Computed values

formula; symmetry; system; functional; remark; result
methylated amorphous SiO2 (a model of SiOCH), with 2.8 Si-CH3 and 1.4 OH per nm²; -; reaction O-H* + SiH3(NSi2H6) → O-SiH2(NSi2H6)* + H2, 1.45 nm² cell, gas at 10 Pa; transition-state theory on HSE06-D3(BJ)//r2SCAN+rVV10; "r2SCAN+rVV10 missed its lab check on sticking probabilities; one patch of a glass that a learned potential made; the slab may have a lower form; with estimated vibrations"; decadic logarithm of the rate coefficient in s⁻¹ for reaction out of the adsorbed state at 250 °C -1.2
a-In–Ga–Zn–O with cation ratio In:Ga:Zn = 5:1:3; -; O atom (neighbours Zn at 1.96 Å (which has 4 O), In at 2.18 Å (6 O), In at 2.19 Å (6 O), In at 2.20 Å (6 O)), non-defective cell, melt-quench realization 1, spectrum broadened by 1 eV, photon energies calibrated using the experimental ZnO peak; r2SCAN with half a core hole; "such values missed their lab check; a learned potential made the glass"; "oxygen K-edge XAS onset (0.25 Mb cross-section threshold) 531.44 eV; centroid energy of the O K-edge absorption spectrum between 528 and 548 eV 538.76 eV; E_peak (O K-edge XAS, peak 1 of 4) 533.5 eV; hν at the 2nd of 4 O K-edge absorption maxima 535.4 eV; O K-edge XANES peak position (peak 3 of 4) 537.8 eV; O K-edge NEXAFS peak position (4th of 4) 541.3 eV"
the reaction C2H4* → CH2CH* + H* on Rh(111) precovered with 4.0 C per nm²; -; 1.01 nm² cell; harmonic transition-state theory on r2SCAN+rVV10//rev-vdW-DF2; "the same calculation in rev-vdW-DF2 missed its lab check on clean surfaces' barriers; the slab's lower magnetic state isn't used"; "log10(k_1/s⁻¹), forward step, T = 200 °C 7.8; log10(k_1/s⁻¹), forward step, T = 300 °C 8.5; log10(k_1/s⁻¹), forward step, T = 400 °C 9.1; log10 k_b (s⁻¹ per site, unit coverages) at 300 °C 9.2"
polar orthorhombic (Pca21) Hf0.5Zr0.5O2 with Cr on 12.5% of the cation sites and compensating vacancies on 3.12% of the O sites; -; stress-free, one quasi-random Hf14Zr14Cr4O62 cell, single domain, axis 1 the long one and 3 along the polarization as counted from fluorite; HSE06; not checked against measurements; "C11 270 GPa; C22 372 GPa; C33 344 GPa; C23 114 GPa; C13 64 GPa; C12 110 GPa"
ion-pair production in the gas phase (e + AlHI → AlH⁺ + I⁻ + e); -; -; ωB97M-V//ωB97X-D3(BJ); not checked against measurements; thermodynamic threshold energy at 0 K 7.27 eV
HfCp(NMe2)3 adsorbed on bare AlN(10-10); -; coverage 0.59 per nm², reacted: split into HfC9H17N2 (on Al and N) and C2H6N (on Al), 1 Hf-N bond opened; r2SCAN+rVV10; "not checked against measurements; other products may be lower"; adsorption energy of the reacted state relative to the gas-phase molecule (negative if exothermic) -5.06 eV
c-CCCH(O)CHCH/Ru(10-15); -; -; rev-vdW-DF2; -; "net Bader charge of the adsorbate -1.25 e; adsorbate-induced work function change, one adsorbate per 1.35 nm² -0.29 eV; upper end of the adsorbate's harmonic vibrational spectrum 3044 1/cm"
aqueous reaction C2H10O3Si3 (SMILES C[Si]1(C)O[SiH2]O[SiH2]O1) + HF → SiF(CH3)2(OSiH2OSiH2OH); -; non-ionized species at 1 mol·L⁻¹ in pure water, solvent not modeled explicitly; ωB97M-V/SMD//B3LYP-D4; "checked against only a few measurements; the continuum hydrates HF too weakly"; "ΔG_rxn at 25 °C -23.3 kJ mol⁻¹; electronic energy of reaction -57.2 kJ mol⁻¹"
IGZO (InGaZnO4); P2/m; vanadium at the Ga position, cation-ordered structure, total magnetic moment 1 μB for q = +1 and 2 μB for q = 0; r2SCAN + one-dimensional multiphonon theory with HSE06 coupling; "the carrier changes its orbital on the way; one charge would lose its carrier to a band; from an extrapolated curve; other routes probably dominate; depends on where the coupling is taken; such values missed their lab check badly, and real capture can be far faster"; σ_n (direct multiphonon, 300 K, q = +1) 4.4e-20 cm²
conversion of Zn(OH)(OGa(OH)2(H2O))(H2O)2 into GaCl(OH)2(H2O) and Zn(OH)2(H2O)2 by reaction with HCl in water; -; non-ionized species at 1 mol·L⁻¹ in pure water, solvent not modeled explicitly; LC-ωPBE-D3(BJ)/SMD//B3LYP-D4; checked against only a few measurements; ΔG_rxn at 25 °C 3.9 kJ mol⁻¹
clean monoclinic ZrO2(-111) surface; -; "C atom (bonded to H and 2 C; one of 5 alike) of intact adsorbed aniline, adsorbed at a surface density of 0.75 × 10¹⁴ per cm²"; r2SCAN+rVV10; -; "bond length d(C-H) 1.08 angstrom; bond distance R(C–C) 1.39 angstrom; height relative to the topmost heavy atom of the surface before adsorption 2.3 angstrom"
titanium (Ti); P6_3/mmc; hydrogen atoms inserted at random interstitial positions, 6.2 for every 100 atomic sites of the perfect crystal; PBEsol; -; Fermi-level DOS per atom 1.1 states/(eV atom)